Simulation summary

Crystal  Case  Functional  Result
gaseous Ni(MeCp)H  name: hydrido(methylcyclopentadienyl)nickel  ωB97X-D3(BJ)  shortest Ni-C distance (center to ligand) 2.164 Å; longest Ni-C distance (center to ligand) 2.198 Å; Ni-H distance (center to ligand) 1.540 Å; H-Ni-MeCp angle 145 degrees
gaseous Ni(CO)2(CNMe)  name: dicarbonyl(methyl isocyanide)nickel  ωB97X-D3(BJ)  shortest Ni-C distance (center to ligand) 1.788 Å; longest Ni-C distance (center to ligand) 1.864 Å; C-Ni-C angle 120 degrees
gaseous Ni(allyl)⁻  triplet, anion of: (allyl)nickel  ωB97X-D3(BJ)  shortest Ni-C distance (center to ligand) 2.004 Å; longest Ni-C distance (center to ligand) 2.139 Å
gaseous Ni(allyl)(hfac)  hfac: hexafluoroacetylacetonato  PBE0-D3(BJ)  shortest Ni-C distance (centre to ligand) 1.963 Å; longest Ni-C distance (centre to ligand) 1.977 Å; Ni-O distance (centre to ligand) 1.874 Å; intrinsic atomic orbital charge on the central Ni 0.87 e; Bader charge on the central Ni 0.81 e